DFT results

[r²SCAN] melt-quenched amorphous InGaZnO4 (quench rate 270 K/ps), O atom (bonded to 3 In and 1 Zn; 3.14 Å from the defect) at an O vacancy holding one H (charge -1; as H on metal; the missing O was bonded to 1 In, 1 Ga and 1 Zn; nearest metals Zn at 1.6 Å, In at 2.0 Å, Ga at 2.5 Å, Zn at 3.1 Å and Zn at 3.5 Å) (remark: such values missed their lab check; a learned potential made the glass; it may ionize in a larger cell; metals trap two of the electrons, and in HSE06 such forms are almost never as stable as charge +1; includes a lasting rearrangement of the glass): ¹⁷O quadrupolar coupling constant C_Q = 1.29 MHz, quadrupolar asymmetry = 0.18